First-principles data

[r²SCAN+rVV10] Tl5SrTiNbSe8 (space group Pc): E_f = -0.9 eV atom⁻¹
[r²SCAN] CuAu2NbTe4 (space group P-42m): incompressibility = 32 GPa